Calculated properties

DFT-r2SCAN predicts that monoclinic Sn2NbS6 [C2/m] (using the VSn2S6 cell parameters) has a theoretical Eg of 0.0 eV.